crystal	symmetry	case	method	remark	result
RhCoPt2	R-3m, rhombohedral	-	HSEsol	-	density of states within about 0.2 eV of the Fermi energy 0.590 states/eV per atom; largest local magnetic moment (spin contribution) 2.288 Bohr magnetons
MnNi5Zn6	Immm	(001) surface, 16.9 Å film	DFT (PBEsol)	-	density of states within about 0.2 eV of the Fermi energy 0.457 states/eV per atom; spin polarization near E_F -25.79 %; largest local magnetic moment (spin contribution) 3.226 Bohr magnetons
TaRuCu2	I4/mmm, tetragonal	-	DFT (r2SCAN)	-	density of states within about 0.2 eV of the Fermi energy 0.389 states/eV per atom; average band velocity magnitude at E_F 4.453 10⁵ m/s
Cu2Al	Cmcm, orthorhombic	(001) slab, 10.6 Å film	DFT (PBEsol)	-	density of states within about 0.2 eV of the Fermi energy 0.293 states/eV per atom
YCo2BGe	I4mm	(100) surface, 5.6 Å film	DFT (PBEsol)	-	density of states within about 0.2 eV of the Fermi energy 0.810 states/eV per atom
RhZn2Ga	P63/mmc, hexagonal	-	TM	-	density of states within about 0.2 eV of the Fermi energy 0.463 states/eV per atom
Au3InAl	P21/m, monoclinic	(010) slab, 4.3 Å film	DFT (PBEsol)	-	density of states within about 0.2 eV of the Fermi energy 0.530 states/eV per atom
V3SiC	Cmcm, orthorhombic	(110) slab, 11.5 Å film	DFT (LDA)	-	density of states within about 0.2 eV of the Fermi energy 0.735 states/eV per atom
YNi2Cu4	I4/mmm, tetragonal	(101) slab, 3.8 Å film	DFT (PBEsol)	-	density of states within about 0.2 eV of the Fermi energy 0.549 states/eV per atom
Co2Pd2Ni	R3m, rhombohedral	(11-20) slab, 7.8 Å film	DFT (r2SCAN)	-	density of states within about 0.2 eV of the Fermi energy 0.967 states/eV per atom; spin polarization near E_F -66.59 %; largest local magnetic moment (spin contribution) 2.096 Bohr magnetons
ZrNb2Mo	P4/mmm	(110) surface, 4.6 Å film	hybrid DFT (HSE06)	-	density of states within about 0.2 eV of the Fermi energy 1.053 states/eV per atom
Ca2AgIn	-	(100) surface slab, about 10 Å thick ({110} on the underlying cubic axes), with La for the outermost Ca	DFT (PBEsol)	doubtful	density of states within about 0.2 eV of the Fermi energy 0.761 states/eV per atom
Co2PtNi8	C2/m, monoclinic	(100) slab, 12.3 Å film	DFT (PBEsol)	-	density of states within about 0.2 eV of the Fermi energy 1.367 states/eV per atom; spin polarization near E_F -74.13 %; largest local magnetic moment (spin contribution) 2.039 Bohr magnetons
TeSe	P212121, orthorhombic	(010) slab, 9.9 Å film	TASK	-	density of states within about 0.2 eV of the Fermi energy 0.231 states/eV per atom
Au2Ag12In5	C2/m, monoclinic	(010) slab, 7.7 Å film	DFT (PBEsol)	-	density of states within about 0.2 eV of the Fermi energy 0.344 states/eV per atom
TiW2	I4/mmm, tetragonal	(110) slab, 11.1 Å film	DFT (r2SCAN)	-	density of states within about 0.2 eV of the Fermi energy 0.885 states/eV per atom
SnGe8C	R3m	-	DFT (PBEsol)	-	density of states within about 0.2 eV of the Fermi energy 0.104 states/eV per atom; Hill-averaged shear modulus G_H 39.41 GPa; modulus of elasticity (Hill average) 99.53 GPa; second-order elastic constant C11 118.3 GPa; second-order elastic constant C12 48.90 GPa; second-order elastic constant C13 35.07 GPa
Ag6InAl	R-3, rhombohedral	(11-20) slab, 11.5 Å film	DFT (LDA)	-	density of states within about 0.2 eV of the Fermi energy 0.276 states/eV per atom
Co5Pt2	C2/m, monoclinic	-	hybrid DFT (HSE06)	-	density of states within about 0.2 eV of the Fermi energy 0.299 states/eV per atom; spin polarization near E_F -32.26 %; largest local magnetic moment (spin contribution) 2.253 Bohr magnetons
Hf3PTe3	P21/m	(010) surface, 5.7 Å film	MVS	-	density of states within about 0.2 eV of the Fermi energy 0.312 states/eV per atom
MnNi2Al3	P4/mmm, tetragonal	-	DFT (PBEsol)	-	density of states within about 0.2 eV of the Fermi energy 0.448 states/eV per atom; spin polarization near E_F -17.35 %; Hill-averaged shear modulus G_H 82.72 GPa; modulus of elasticity (Hill average) 212.1 GPa; second-order elastic constant C11 259.8 GPa; second-order elastic constant C12 100.0 GPa
inverse Heusler Fe2CoGe	-	(110) slab, 4.0 Å film	r²SCAN+rVV10	doubtful	density of states within about 0.2 eV of the Fermi energy 0.733 states/eV per atom; spin polarization near E_F -27.14 %
Ag4CuAl3	P2/m, monoclinic	(110) slab, 4.9 Å film	hybrid DFT (HSE06)	-	density of states within about 0.2 eV of the Fermi energy 0.273 states/eV per atom
Y6In2N	Fm-3m	-	vdW-DF2	-	density of states within about 0.2 eV of the Fermi energy 0.783 states/eV per atom